crystal, case, functional, remark, ¹¹⁵In nuclear quadrupole coupling constant (C_Q) [MHz]
a-InGaZnO4 (cooling rate 3 K/ps), "In atom (bonded to 6 O at 2.10 to 2.52 Å), sample 4, generated by quenching, no defect introduced", LAK on r2SCAN geometries, "such values missed their lab check, which had only other elements; a learned potential made the glass", 230